Mn at the Σ9 (114)[1-10] symmetric tilt grain boundary in fcc Rh, substituting for Rh, 0.82 solute atoms per nm²
functional: GGA-PBEsol
m_Mn, magnetic moment of the Mn solute: 3.55 μ_B